First-principles data

At the PBEsol on HSE06 geometries level, Hg_Mg in MgO (charge +2, spin 1, about Oh symmetry) shows a spin population summed over all Hg atoms of 0.39 electrons, a spin population summed over all Mg atoms of 0.01 electrons and a spin population summed over all O atoms of 1.60 electrons.